{"formula": "BaIrSi3", "sg": "I4mm, #107", "xc": "r2SCAN", "total magnetic moment per atom [Bohr magnetons per atom]": 0.00}
{"formula": "CeNbRu2", "sg": "P4/mmm, #123", "xc": "r2SCAN", "total magnetic moment per atom [Bohr magnetons per atom]": 0.16}
{"formula": "ilmenite sodium metaantimonate", "xc": "r²SCAN+rVV10", "total magnetic moment per atom [Bohr magnetons per atom]": 0.00}
{"formula": "V8CoAl", "sg": "P4/mmm, #123", "xc": "r2SCAN", "total magnetic moment per atom [Bohr magnetons per atom]": 0.00}
{"formula": "Sc8Pt24B", "sg": "Pm-3m", "xc": "r2SCAN", "total magnetic moment per atom [Bohr magnetons per atom]": 0.00}
{"formula": "Ti15TeO32", "sg": "Pm, #6", "xc": "r²SCANh", "total magnetic moment per atom [Bohr magnetons per atom]": 0.00}
{"formula": "RaHfSe3", "sg": "P63/mmc, #194", "xc": "r2SCAN", "total magnetic moment per atom [Bohr magnetons per atom]": 0.00}
{"formula": "La2MgScSiN5", "sg": "P-1", "xc": "r²SCAN+rVV10", "total magnetic moment per atom [Bohr magnetons per atom]": 0.00}
{"formula": "Cu2O", "sg": "Pbcm", "xc": "r²SCAN+U+rVV10", "total magnetic moment per atom [Bohr magnetons per atom]": 0.00}
{"formula": "WO3 (tungstia)", "sg": "I41md, #109", "xc": "r²SCAN+U", "total magnetic moment per atom [Bohr magnetons per atom]": 0.00}
{"formula": "Zr2CCl2", "sg": "P-3m1, #164", "xc": "r2SCAN", "total magnetic moment per atom [Bohr magnetons per atom]": 0.00}
{"formula": "delafossite YCuO2", "sg": "R-3m, #166", "xc": "HSE06", "total magnetic moment per atom [Bohr magnetons per atom]": 0.00}
{"formula": "CePt8", "sg": "I4/mmm, #139", "xc": "r2SCAN", "total magnetic moment per atom [Bohr magnetons per atom]": 0.00}
{"formula": "Ca2Ge3O8", "sg": "C2/m", "xc": "r2SCAN", "total magnetic moment per atom [Bohr magnetons per atom]": 0.00}
{"formula": "LuAgTe2", "sg": "P-421m", "xc": "r²SCAN+rVV10", "total magnetic moment per atom [Bohr magnetons per atom]": 0.00}
{"formula": "ZnCoS2", "sg": "I-42d, #122", "xc": "r²SCAN+rVV10", "total magnetic moment per atom [Bohr magnetons per atom]": 0.00}
{"formula": "Zn2OSe", "sg": "I-42d, #122", "xc": "HSE06", "total magnetic moment per atom [Bohr magnetons per atom]": 0.00}
{"formula": "GeV2O7", "sg": "P-421m, #113", "xc": "r2SCAN", "total magnetic moment per atom [Bohr magnetons per atom]": 0.00}
{"formula": "Mg6Zn7InTe7Se7", "sg": "P1, #1", "xc": "HSEsol", "total magnetic moment per atom [Bohr magnetons per atom]": 0.00}
{"formula": "Ni2FeO2(BO3)", "sg": "Pbam, #55", "xc": "r²SCAN+U", "total magnetic moment per atom [Bohr magnetons per atom]": 0.33}
{"formula": "Pd2Nb5Mo2N6", "sg": "P3m1", "xc": "r²SCAN+rVV10", "total magnetic moment per atom [Bohr magnetons per atom]": 0.00}
{"formula": "Ti6Sn2O", "sg": "P-3m1, #164", "xc": "r2SCAN", "remark": "the magnetic order is undecided", "total magnetic moment per atom [Bohr magnetons per atom]": 0.00}
{"formula": "Ba2(PO4)I", "sg": "Pbca, #61", "xc": "r²SCAN+rVV10", "total magnetic moment per atom [Bohr magnetons per atom]": 0.00}
{"formula": "LuHfTiRu3", "sg": "P3m1, #156", "xc": "r2SCAN", "total magnetic moment per atom [Bohr magnetons per atom]": 0.00}